Computed values

Y2IrSi (Amm2), -1% uniaxial strain along [001]
functional: r²SCAN
longest Ir bond length in the first coordination shell: 2.466 Å
average strain perpendicular to the loading direction: 0.366 %

Ca2BaO3 (Immm, #71)
functional: MACE-MPA-0 (machine-learned potential)
lowest zone-center optical phonon frequency (negative if imaginary): -94.71 cm^-1

In2AuCu2 (P3m1, #156)
functional: GGA-PBEsol
volume: 17.5 Å3/atom

V2ZnTe4 (C2/m, #12)
functional: HSE12
magnetic moment: 0.57 μ_B/atom